Simulation summary

With DFT (r2SCAN), we obtain for orthorhombic Sc$_{4}$C$_{2}$S (Cmcm, no. 63) a work of adhesion at the interface with Al(111) calculated with the r2SCAN functional of 2.08 J/m^2 and a wetting ratio W$_{ad}$/2γ with Al(111) (r²SCAN) of 1.104.
With DFT (r2SCAN), we obtain for monoclinic Y$_{2}$Cr$_{2}$C$_{3}$ (C2/m, no. 12) a work of adhesion at the interface with Al(111) calculated with the r2SCAN functional of 1.75 J/m^2, a γ$_{int}$ with Al(111) (r2SCAN) of 0.70 J/m^2 and a wetting ratio W$_{ad}$/2γ with Al(111) (r²SCAN) of 0.928.
With DFT (r2SCAN), we obtain for tetragonal La$_{4}$PS$_{3}$ (I4/mmm, no. 139) a work of adhesion at the interface with Al(111) calculated with the r2SCAN functional of 0.93 J/m^2 and a wetting ratio W$_{ad}$/2γ with Al(111) (r²SCAN) of 0.494.
Calculations on hcp thallium with DFT (r2SCAN) yield a work of adhesion at the interface with Al(111) calculated with the r2SCAN functional of 0.69 J/m^2.